According to ωB97X-D3(BJ), gaseous RhI(CO)4 has a dipole moment of 3.51 D.
At the ωB97X-D3(BJ) level, the gas-phase protolysis Ni(CH2CHCH2)Cp + CH3OH → Ni(CH2CHCH2)(CH3O) + CpH shows a reaction entropy at 298 K and 1 bar of 24.7 J/(mol K) and a zero-point contribution to the reaction enthalpy of -3.1 kJ/mol.
According to rev-vdW-DF2, CH2CHC* + O* → CH2CC* + OH* on Ir(211) (remark: not checked against measurements) has a reaction energy (each species adsorbed separately) of -0.09 eV.
According to HSE06 ΔSCF on r2SCAN geometries, a vacancy on the O sublattice neighboring the H interstitial in HfZrO4 (Pc) (polar orthorhombic phase, Hf and Zr in alternate (001) planes, charge -1, on the O site with 2 Hf at 2.13 to 2.25 Å and 2 Zr at 2.13 to 2.26 Å, atom: Zr with 1 H at 2.08 Å and 6 O at 2.13 to 2.26 Å, 2.0 Å from the defect) (remark: such values missed their lab check, which had only other elements) has a core-level Zr 3d binding-energy shift (relative to the perfect crystal) of -1.86 eV.
At the a collision-limit estimate on r2SCAN-D4//PBE0-D3(BJ) level, the gas-phase reaction [La(NH2)3]2 → 2 La(NH2)3 (remark: not checked against measurements) shows a log10 of an upper bound on the high-pressure rate constant in s⁻¹ (200 °C) of -4.5, a log10 of an upper bound on the high-pressure rate constant in s⁻¹ (300 °C) of -0.4 and a log10 of an upper bound on the high-pressure rate constant in s⁻¹ (400 °C) of 2.5.
At the r2SCAN with HSE06 band edges level, a Zr substitutional on Ga in CuAu-ordered GaAlAs2 (P-4m2) (ordered compound, μi set to the pure elements) (remark: not checked against measurements) shows a formation energy with Fermi level in mid gap of 0.43 eV and a most stable charge with Fermi level in mid gap of 1 e.
At the LC-ωPBE-D3(BJ)/SMD//B3LYP-D4 with no outer waters level, the formation of [Ru(NH3)3(H2O)3]²⁺ from [Ru(NH3)2(H2O)4]²⁺ and NH3 in aqueous solution with release of H2O (remark: the same calculation in ωB97M-V/SMD missed its lab check; the method's mean absolute error on like measurements is 8.8 log units) shows a log10 of the binding constant at 25 °C of 9.5.
At the a collision-limit estimate on CCSD(T)//PBE0-D3(BJ) level, the gas-phase reaction GaH2(OEt) → GaH2 + OEt (remark: not checked against measurements) shows a log10 of an upper bound on the high-pressure rate constant in s⁻¹ (200 °C) of -26.0, a log10 of an upper bound on the high-pressure rate constant in s⁻¹ (300 °C) of -18.3 and a log10 of an upper bound on the high-pressure rate constant in s⁻¹ (400 °C) of -12.8.
According to LAK on r2SCAN geometries, an O atom (bonded to 4 In at 2.14 to 2.26 Å) in am-In2O3 (quenched sample no. 3, free of defects) (remark: such values missed their lab check; a learned potential made the glass) has a quadrupole coupling C_Q of ¹⁷O of -2.07 MHz.
According to RPBE, C (Fd-3m) (at a constant hydrostatic pressure of 4 GPa) has a lattice constant a of 3.577 Å. When C (diamond, Fd-3m) is measured, a = 3.567 Å (298 K, recovered after high-pressure laser heating, powder XRD).
According to scalar-relativistic r2SCAN, a pair of neutral Li and Ta atoms in vacuum (lowest-lying state found, unrestricted orbitals) (remark: spin-contaminated, so the true ground state's may differ) has a net number of unpaired spins (0.4 Å apart) of 2.
According to PBEsol, interstitial C at the coincidence interface of Al-terminated θ-CuAl2(001) with Ti(0001) (one solute atom per 1.08 nm², matched at 3:15 surface cells, rotated by 15°, Ti strained by 0.1% and -3.6%) (remark: the same calculation in r2SCAN missed its lab check; an idealized interface, with no sites tried inside the Ti; the partner has distorted; the interface was relaxed in a higher electronic state; the conductor would break within itself first) has a Rice-Wang change in the work of separation per solute atom (negative if embrittling) (solute on the Ti fracture surface) of 0.18 eV.
At the transition-state theory on optB88-vdW//r2SCAN+rVV10 level, the reaction [C5H7O2]* + Mo(C6H6)2 → [C5H7O2]Mo(C6H6)* + C6H6 at a full inhibitor layer of acetylacetone (enol) (bound by Hacac → C5H7O2* + ½ H2; 3.4 per nm²), less one molecule per cell, on clean TiN(100) surface (1.78 nm² periodic slab, gas held at 10 Pa) (remark: not checked against measurements; with estimated vibrations) shows a Arrhenius activation energy of desorption of the gaseous product (250 °C) of 0.44 eV and a log10 of the rate constant of desorption of the gaseous product in s⁻¹ (250 °C) of 11.6.
According to detailed balance with unit sticking on r2SCAN+rVV10//rev-vdW-DF2, CH3I adsorbed on the Co/Si-terminated CoSi2(110) surface (remark: the same calculation in rev-vdW-DF2 missed its lab check on binding energies) has a log10 of the desorption rate constant in s⁻¹ (200 °C) of 6.4, a log10 of the desorption rate constant in s⁻¹ (300 °C) of 7.9 and a log10 of the desorption rate constant in s⁻¹ (400 °C) of 8.8.
According to transition-state theory on optB88-vdW//r2SCAN+rVV10, the reaction [C4H9O3P]H* + MoF6 → [C4H9O3P]MoF5* + HF at a full inhibitor layer of butylphosphonic acid (bound by BuPO3H2 + OH* → PC4H10O3* + H2O; 5.4 per nm²) on amorphous Al2O3 film surface with an areal OH density of 7.2/nm² (1.11 nm² periodic slab, gas held at 10 Pa) (remark: not checked against measurements; one patch of a glass that a learned potential made; the reference layer relaxed to a lower form; the slab has a lower form; with estimated vibrations) has a Arrhenius activation energy of the reaction from the adsorbed state (400 °C) of 1.49 eV, a log10 of the rate constant of the reaction from the adsorbed state in s⁻¹ (400 °C) of -0.1, a log10 of the reverse rate constant in s⁻¹ (400 °C) of 8.4 and a log10 of the reaction probability per collision (400 °C) of -12.8.
At the r2SCAN+rVV10 level, La-substituted wurtzite GaN (8.33% cation-site substitution) ((0001) film under 0% biaxial strain, one quasirandom Ga44La4N48 supercell, lowest of the unconstrained polarization-reversal paths found, 48 f.u. reversed) shows a volume per cation site (at the transition state) of 24.57 Å³, a c/a ratio (at the transition state) of 1.655 and a computed band gap (at the transition state) of 1.81 eV.
According to r2SCAN, an In atom (with a share of the trapped electrons; neighbours O at 2.15, 2.19, 2.20, 2.20 and 2.50 Å; nearest metal In at 2.78 Å; 3.6 Å from the defect) at interstitial H (charge -1; as a hydroxyl; nearest metals Ga at 2.5 Å, In at 2.7 Å, Ga at 2.8 Å, In at 3.1 Å and Ga at 3.3 Å) in amorphous In-Ga oxide (In:Ga = 1:1) (remark: a learned potential made the glass; it may ionize in a larger cell; metals trap two of the electrons, and in HSE06 such forms are almost never as stable as charge +1; includes a lasting rearrangement of the glass) has a gain of s electrons in the atom's sphere (relative to the same atom without the defect) of 0.11.
According to ωB97M-V//r2SCAN+rVV10, the reaction Sc* + 3 F* + SiCl4(g) → Sc vacancy + ScF2Cl(g) + SiFCl3(g) at a top Sc atom (originally bonded to 6 F) on ScF3(100) at its sixfold site (1.62 nm² cell) (remark: r2SCAN+rVV10 missed its lab check on which materials etch; includes a rearrangement of the surface; the vacancy's form may be peculiar to r2SCAN+rVV10) has an overall reaction energy per atom removed of 4.17 eV.
According to DLPNO-CCSD(T)/CBS//B3LYP-D4 plus ωB97M-V/SMD solvation with no outer waters, the aqueous equilibrium [Cu(H2O)4]⁺ + C2H8N2 ⇌ [Cu(C2H8N2)(H2O)]⁺ + 3 H2O (ligand, in any protonation state: ethylenediamine) (remark: the same calculation in ωB97M-V/SMD missed its lab check; the method's mean absolute error on like measurements is 9.5 log units) has a log10 of the binding constant at 25 °C of 14.5.
At the RPBE//rev-vdW-DF2 level, SiH2F2 on the Ru/Si-terminated CsCl-type RuSi(110) surface (remark: the same calculation in rev-vdW-DF2 missed its lab check on binding energies; some starts fell apart, so it may be short-lived) shows a harmonic free energy of adsorption at 10 Pa (200 °C) of 0.29 eV, a harmonic free energy of adsorption at 10 Pa (300 °C) of 0.54 eV and a harmonic free energy of adsorption at 10 Pa (400 °C) of 0.79 eV.
According to r2SCAN, off-center F on V's site in VSi2 (P6222) (remark: another form has nearly the same energy) has a relaxation volume (243-site supercell) of 5.4 Å³, a distance from the defect atom to the nearest Si atom of 1.76 Å, a displacement of the F defect atom from the center of its site of 1.10 Å and a Bader charge of the F defect atom of -0.96 e.
According to ωB97M-V/SMD//B3LYP-D4 with 12 explicit outer waters, the aqueous equilibrium [Mn(NH2OH)(H2O)5]²⁺ ⇌ [Mn(NH2OH)(OH)(H2O)4]⁺ + H⁺ (ligand, in any protonation state: hydroxylamine) (remark: this method missed its lab check; the method's mean absolute error on like measurements is 1.6 log units) has a pKa at 25 °C of 7.6 and a standard Gibbs energy of reaction at 25 °C of 43.5 kJ/mol.
At the DD-RSH-CAM level, an As substitutional on O in alpha-TeO2 (remark: a further charge may be stable; this method missed its lab check) shows a highest stable charge of 3 e and a lowest stable charge of -1 e.
At the r2SCAN level, a Ga atom (bonded to 4 O; 3.97 Å from the defect) at an O vacancy holding one H (charge +1; as H on metal; the missing O was bonded to 1 Ga and 2 Zn; nearest metals Ga at 1.8 Å, Zn at 2.1 Å, Zn at 2.8 Å, In at 3.1 Å and Ga at 3.7 Å) in amorphous InGaZnO4 with a low mass density of 4.75 g cm⁻³ (remark: such values missed their lab check; a learned potential made the glass) shows a quadrupole coupling C_Q of ⁷¹Ga of 34.4 MHz and a field-gradient asymmetry η of 0.15.
At the r2SCAN level, an interstitial O2 molecule in amorphous Ga2O3 (at a site beside a void where it rests at charge 0 as a triplet O2 molecule, with O bonded to no metal, and O bonded to no metal) (remark: a learned potential made the glass; not checked against measurements, and a related check on crystals missed; one site in one model) shows a transition level below conduction band (0/-2) of 0.65 eV, a transition level below conduction band (0/-1) of 0.82 eV and a transition level below conduction band (-1/-2) of 0.49 eV.
At the transition-state theory on optB88-vdW//r2SCAN+rVV10 level, the reaction O-H* + HfCp(NMe2)3 → O-Hf(C5H5)(NMe2)2* + HNMe2 (HfCp(NMe2)3 = (cyclopentadienyl)tris(dimethylamido)hafnium) at a full inhibitor layer of aniline (bound by aniline + OH* → C6H6N* + H2O; 4.2 per nm²) on amorphous HfO2 film surface with an areal OH density of 6.7/nm² (1.19 nm² periodic slab, gas held at 10 Pa) (remark: not checked against measurements; a surface atom is drawn up, over an unknown barrier; an unconfirmed saddle; one patch of a glass that a learned potential made; with estimated vibrations) shows a Arrhenius activation energy of the reaction from the adsorbed state (250 °C) of 2.09 eV, a log10 of the rate constant of the reaction from the adsorbed state in s⁻¹ (250 °C) of -12.0 and a log10 of the reaction probability per collision (250 °C) of -23.0.
According to r2SCAN, a Ga atom (bonded to 4 O; 3.83 Å from the defect) at an O vacancy (charge 0; the missing O was bonded to 2 In, 1 Ga and 1 Zn; nearest metals In at 1.4 Å, Ga at 1.6 Å, In at 2.5 Å, Zn at 2.6 Å and Ga at 3.7 Å) in a-In–Ga–Zn–O with cation ratio In:Ga:Zn = 1:3:2 (remark: not checked against measurements; a learned potential made the glass; with the core hole its sign may differ) has an initial-state Ga 1s binding-energy shift (relative to its element's mean in the defect-free film) of 0.23 eV and an initial-state Ga 1s binding-energy shift (relative to the same atom without the defect) of 0.07 eV.
According to PBEsol on rescaled r2SCAN geometries, a free-standing [010] nanowire (d = 1.06 nm) of RhSi (Pnma) (20-atom Rh10Si10 repeat unit, axial transport at 300 K) (remark: not checked against measurements; partly reconstructed from the ideal cut) has a ballistic conductance (Fermi level shifted by -0.2 eV) of 5.68 G₀, a ballistic conductance (Fermi level shifted by -0.1 eV) of 5.80 G₀, a ballistic conductance (Fermi level shifted by +0.1 eV) of 5.94 G₀ and a ballistic conductance (Fermi level shifted by +0.2 eV) of 5.84 G₀.
According to r2SCAN with semicore states, a Zn atom (bonded to 4 O at 1.91 to 2.06 Å) (the lower in coupling of 2 such) in amorphous Ga-Zn-O with Ga:Zn = 1:5 (quenched sample no. 2, free of defects) (remark: such values missed their lab check; a learned potential made the glass) has a quadrupole coupling C_Q of ⁶⁷Zn of -25.9 MHz.
According to r2SCAN, the Ru vacancy on Ru/Si-terminated Pnma Ru2Si(010) (ideal cut) (remark: this method missed its lab check on pure metals' adatoms; a lower path may exist; may include the magnetism of the slab's underside; uses lower magnetic states in which it wasn't relaxed; this ideal face wouldn't be stable in equilibrium) has a migration barrier (along [100]) of 1.55 eV, an activation energy of diffusion, formation plus migration (along [100], stoichiometric crystal at 300 °C) of 2.30 eV, a migration barrier (across [100]) of 2.22 eV, an activation energy of diffusion, formation plus migration (across [100], stoichiometric crystal at 300 °C) of 2.98 eV and a migration barrier counted from the lowest metastable state on its path (across [100]) of 2.12 eV.
At the r2SCAN-D4//ωB97X-D3(BJ) level, dissociative electron ionisation of an isolated SiF(NH2) molecule giving neutral Si(NH2), F⁺ and 2 outgoing electrons (remark: not checked against measurements) shows a thermochemical threshold energy at 0 K of 23.74 eV.
According to PBE0-D3(BJ)//ωB97X-D3(BJ), the gas-phase dissociative electron attachment e⁻ + Sn(NMe2)4 → Sn(NMe2)3 + NMe2⁻ (remark: not checked against measurements) has a thermochemical threshold energy at 0 K of 1.77 eV.